Calculations on a (10-10) film of Mg6MnGa2 (about 14 Å thick (on the ordered crystal's own axes), with In for the outermost Ga) with GGA-PBEsol yield a DOS within ~0.2 eV of EF of 0.671 states/eV per atom, a degree of spin polarisation around EF of -35.88 % and a largest local magnetic moment (spin contribution) of 3.364 Bohr magnetons.
Calculations on the (11-20) surface of TaNiCu (No. 187) (10.3 Å film) with GGA-PBEsol yield a DOS within ~0.2 eV of EF of 0.915 states/eV per atom.